Calculated properties

Within r2SCAN+rVV10 on rescaled rev-vdW-DF2 geometries, B at a subsurface interstitial site of the Si-terminated hexagonal-phase MoSi2(10-11) surface (1.4 B atoms/nm², most stable site up to 2.15 Å deep) (remark: the same calculation in rev-vdW-DF2 missed its lab check on pure metals) is found to have a B absorption energy E_abs referenced to gas-phase BH3 − 3/2 H2 (negative values are exothermic) of -0.44 eV and an energy referenced to boron adsorbed on the surface of 0.48 eV.